Compound & Symmetry & Case & Functional & Remark & Result \\
\hline
Sr2YLuAg2Se6 & Cm & - & r2SCAN meta-GGA & - & lowest zone-centre optic mode frequency (negative when imaginary) 10.59 cm^-1 \\
Ga2Al2N3P & Cmm2 & - & r2SCAN meta-GGA & - & longest P–neighbour distance in the first coordination sphere 2.223 Å \\
NaBeP & P6_3/mmc & - & r2SCAN meta-GGA & - & volume per atom 17.0 A^3/atom \\
LiNbOsSi & F-43m & - & mBEEF & - & harmonic average of the effective mass of holes over crystal directions 0.470 m_e \\
In2TaNbO8 & P2 & - & DFT (PBEsol) & - & bulk modulus B 177 GPa \\
MgZn5O6 & P3m1 & - & DFT (PBEsol) & - & volume per atom 11.8 A^3/atom \\
ScGaAl2N4 & Cmmm & -1% biaxial strain in the (100) plane & PET-OMat-S (machine-learned potential) & - & strain energy per atom 3.249 meV per atom; mean in-plane stress σ∥ (positive = tensile) -5.384 GPa \\
V2GaC & P6_3/mmc & - & r2SCAN meta-GGA & - & volume per atom 11.8 A^3/atom \\
AgSeO4 & P-1 & fixed AgSO4 cell & DFT (PBEsol) & - & D(E) averaged from about 0.4 eV below to about 0.4 eV above EF 0.343 states/eV per atom \\
LaLi5F8 & I-4m2 & - & r2SCAN+SOC & - & E_f -3.44 eV atom⁻¹ \\
BaCu2P4 & I4/mmm & - & r2SCAN meta-GGA & - & density 4.859 g/cm^3; mean nearest-neighbour (NN) spacing 2.423 Å; unit cell dimension a 6.620 Å; unit-cell parameter c 6.057 Å; mean distance between the copper site and the 4 closest atoms 2.297 Å \\
Li2InRhO4 & P2/m & - & RPA@r2SCAN & - & E_f -1.67 eV atom⁻¹ \\
Cs4CuAg3Po4 & I-42m & - & SCAN+rVV10 & doubtful: it includes the strain energy of another functional's geometry & mixing enthalpy with respect to P4/nmm CsAgPo and P4/nmm CsCuPo 5.544 meV per atom \\
ScSb3Se2Te4 & R3m & - & r2SCAN+rVV10 & - & volume per atom 30.1 A^3/atom \\
CaRhP & P63/mmc & - & WC & - & D(E) averaged from about 0.2 eV below to about 0.2 eV above EF 0.655 states/eV per atom \\
Ga3AlAsSb3 & P3m1 & - & DFT (PBEsol) & without LO-TO splitting & highest Γ-point phonon frequency 324 cm^-1 \\
LaYSc2Au4Al4 & C2/m & fixed LaYSc2Au4Ga4 cell & r2SCAN meta-GGA & - & mean nearest-neighbour (NN) spacing 2.740 Å; mean distance between the aluminum site and the 3 closest atoms 2.573 Å \\
Hf2Te & I4/mmm & - & AM05 & - & D(E) averaged from about 0.2 eV below to about 0.2 eV above EF 0.726 states/eV per atom; Fermi velocity averaged over the Fermi surface 4.816 10⁵ m/s \\
CaAgPO4 & I-4 & - & B1WC & - & calculated lowest direct band-gap energy E_dir 4.425 eV \\
Fr5CuO2Po & P4/mmm & - & DFT (PBEsol) & without LO-TO splitting & highest Γ-point phonon frequency 599 cm^-1 \\
Al4As3Sb & R3m & - & AM05 & - & calculated lowest direct band-gap energy E_dir 0.724 eV \\
PtPd4Bi & C2/m & - & BEEF-vdW & - & volume per atom 17.4 A^3/atom \\
ScLu2TaO7 & Cmcm & - & DFT (PBEsol) & - & volume per atom 12.2 A^3/atom \\
TaAgCu4 & F-43m & - & HSE06 hybrid DFT & - & calculated band-gap energy 0.00 eV \\